First-principles data

* NbP [P-6m2], at 2.5 GPa: PBEsol mean atomic volume 15 Å^3/atom